At the HSE06 hybrid DFT level, Rb2Na3Nb5O15 [R3c] shows a theoretical minimum direct band gap of 3.86 eV. According to r2SCAN meta-GGA, PbCdHf2O6 [R3] has a theoretical minimum direct band gap of 3.31 eV. At the r2SCAN meta-GGA level, Li2ZrTe3 [C2/m] shows a theoretical bandgap of 0.64 eV. At the HSE06, on the structure from r²SCAN level, LiC2O2 [C2/m] shows a HSE06 electronic dielectric constant of 2.73.